formula; symmetry; functional; lowest optical vibration at Γ [cm⁻¹]; highest vibration at Γ, with the longitudinal shift [cm⁻¹]; mean frequency of the polar vibrations [cm⁻¹]
Rh1 Sb1 Zr1; F-43m; r²SCAN+rVV10; 187; 250; 208